Calculated properties

## Nb$_2$Rh$_3$Pd$_3$ (Pmmm, No. 47)
r2SCAN meta-GGA results
product of resistivity and electron mean free path along the least favourable axis: 24.4 ×10⁻¹⁶ Ω m²